Y2AsO2 (I4/mmm); TM; electronic density of states near the Fermi level (within about 0.4 eV) 0.197 states/eV per atom